MoCp(CO)2(NO) adsorbed on Mo(111) by detailed balance with unit sticking on RPBE//rev-vdW-DF2 (remark: the same calculation in rev-vdW-DF2 missed its lab check on binding energies) => log10 of the desorption rate constant in s⁻¹ (200 °C) -8.4, log10 of the desorption rate constant in s⁻¹ (300 °C) -3.4, log10 of the desorption rate constant in s⁻¹ (400 °C) 0.1
an isolated pair of neutral As and Hf atoms, lowest electronic state found, classical scattering by the repulsive part of the potential, by centre-of-mass energy by scalar-relativistic PBE0 (remark: not checked against measurements) => momentum-transfer cross section (at 100 eV) 4.67 Å², momentum-transfer cross section (at 300 eV) 2.97 Å², momentum-transfer cross section (at 1000 eV) 1.68 Å², momentum-transfer cross section (at 3000 eV) 0.941 Å²
zincblende GeSi, Pd incorporated on the Ge sublattice (Pd<sub>Ge</sub>) by r2SCAN with HSE06 band edges (remark: less sure for a partly filled d or f shell) => transition level above valence band (0/-1) 0.70 eV, transition level below conduction band (0/-1) 0.40 eV
model 2 of the SiO<sub>2</sub>/Si<sub>3</sub>N<sub>4</sub> interface, N atom (bonded to 1 H at 1.01 Å and 3 Si at 1.77 to 2.02 Å; 2.6 Å from the defect's centre; 3.0 Å into the amorphous Si3N4 from the interface) at an N dangling bond (backed by two Si) (charge -1; 1.3 Å into the amorphous Si3N4 from the interface) in a stack by PBEsol ΔSCF on HSE06 geometries (remark: atoms' shifts narrowly missed their lab check; one small model of the interface) => core-level N 1s binding-energy shift (relative to the same atom without the defect) -0.28 eV, initial-state part of the N 1s shift (relative to the same atom without the defect) -0.12 eV, final-state (screening) part of the N 1s shift (relative to the same atom without the defect) -0.16 eV
amorphous HfO<sub>2</sub> with 6.7×10¹⁴ OH/cm², reaction O-H* + HfCpCl3 → O-Hf(C5H5)Cl2* + HCl (HfCpCl3 = trichloro(cyclopentadienyl)hafnium), 1.19 nm² supercell, gas pressure 10 Pa by transition-state theory on optB88-vdW//r2SCAN+rVV10 (remark: r2SCAN+rVV10 missed its lab check on sticking probabilities; from a constrained structure, not a true saddle; one patch of a glass that a learned potential made; with estimated vibrations) => log10 of the net rate per site in s⁻¹, ignoring competing reactions (150 °C) 1.3, log10 of the net rate per site in s⁻¹, ignoring competing reactions (250 °C) 3.4, log10 of the net rate per site in s⁻¹, ignoring competing reactions (350 °C) 4.0, log10 of the net rate per site in s⁻¹, ignoring competing reactions (450 °C) 4.0
pristine (100) surface of TiN, reaction [CH3O]* + Ru(EtCp)2 → EtCp* + [CH3O]Ru(EtCp) (Ru(EtCp)2 = bis(ethylcyclopentadienyl)ruthenium) at a full inhibitor layer of trimethoxy(phenyl)silane (bound by SiPh(OMe)3 → SiC8H11O2* + CH3O*; 1.1 per nm²), 1.78 nm² supercell, gas pressure 10 Pa by transition-state theory on rev-vdW-DF2//r2SCAN+rVV10 (remark: not checked against measurements; no saddle was found; the products lie above the transition state; with estimated vibrations) => log10 of the net rate per site in s⁻¹, ignoring competing reactions (150 °C) -38.6, log10 of the net rate per site in s⁻¹, ignoring competing reactions (250 °C) -30.6, log10 of the net rate per site in s⁻¹, ignoring competing reactions (350 °C) -25.2
ZrN(100)-supported In_6 cluster (bare support), non-reacted adsorption configuration by r2SCAN+rVV10 (remark: this method missed its lab check; the program warned about an electronic state) => energy of the heaped or upright form less the flat-lying form 0.60 eV
conversion of adsorbed Mo(NH<sub>2</sub>)F to adsorbed Mo(HF)(NH) on Mo/N-terminated β-Mo<sub>2</sub>N(001) by r2SCAN+rVV10//rev-vdW-DF2 (remark: the same calculation in rev-vdW-DF2 missed its lab check) => activation barrier from the adsorbed reactant 2.57 eV
Mg-doped m-HfO<sub>2</sub> (P21/c), 3.12 cat% Mg, with 1.56% compensating O vacancies, -2% biaxial strain relative to the polar phase's (001) plane, lowest-energy orientation for this phase, one Hf<sub>31</sub>MgO<sub>63</sub> SQS cell by r2SCAN+rVV10 (remark: not checked against measurements) => mean static permittivity (at fixed strain) 16.2, static permittivity normal to the film (at fixed strain, with its long axis along the film's normal and its twofold axis in the film's plane) 14.2, mean optical permittivity 4.55, lowest principal static permittivity (at fixed strain) 13.7, middle principal static permittivity (at fixed strain) 17.0, highest principal static permittivity (at fixed strain) 17.9
gas-phase protolysis RhCp(CO)2 + HCOOH → Rh(HCOO)(CO)2 + CpH by ωB97X-D3(BJ) => activation entropy at 298 K and 1 bar (from separated reactants, singlet path) -177.3 J/(mol K), zero-point contribution to the activation enthalpy (from separated reactants, singlet path) -11.5 kJ/mol
zinc-blende CdS (F-43m), interstitial Cu, with the pure elements as reservoirs by HSE06 (remark: a lower state may be missing; not checked against measurements) => formation energy with Fermi level in mid gap 0.31 eV, most stable charge with Fermi level in mid gap 1 e, formation energy with Fermi level at valence band top (charge +1) -0.75 eV
amorphous In-Ga oxide (In:Ga = 3:1), In atom (bonded to 5 O; to 6 O without the defect; 3.58 Å from the defect) at an O vacancy (charge 0; the missing O was bonded to 4 In; nearest metals In at 1.9 Å, In at 2.1 Å, In at 2.3 Å, In at 3.0 Å and Ga at 3.2 Å) by r²SCAN (remark: such values missed their lab check, which had only other elements; a learned potential made the glass; it may ionize in a larger cell) => quadrupole coupling C_Q of ¹¹⁵In 264 MHz, field-gradient asymmetry η 0.34